Calculations on tetragonal AuCs2H5 [I4mm, #107] with MGGAC yield a mean electron effective mass of 0.83 electron masses. With TASK, we obtain for monoclinic Sn2SrCs2S4 [C2/m, #12] a mean electron effective mass of 0.51 electron masses.